{"formula": "ZnInGaO4 (zinc indium gallium oxide)", "sg": "#160", "case": "V_In, ordered model, charge -3, no free-carrier scattering, 1e20 defects/cm³, 300 K, relaxation-time approximation", "xc": "PBEsol (partly with r2SCAN force constants) + T-matrix and Boltzmann transport", "remark": "the same calculation in r2SCAN missed its lab check on dopants that give free carriers; the defect's scattering is probably a little low; the real, disordered material conducts heat much less well; a lower structure may have been missed; this charge state may not be the stable one", "Λ_ph at 50% cumulative κ_ph [nm]": 180}